First-principles data

crystal & case & method & off-centre shift of bismuth relative to the lattice site [angstrom] \\
\hline
InP & point defect Bi$_{In}$, neutral & r2SCAN meta-GGA & 0.00 \\
4H-SiC & point defect Bi$_{C}$, 4H polytype, hexagonal (h) C site, charge +1 & r2SCAN meta-GGA & 0.03 \\
MgO & point defect Bi$_{Mg}$, charge +1 & r2SCAN meta-GGA & 0.00 \\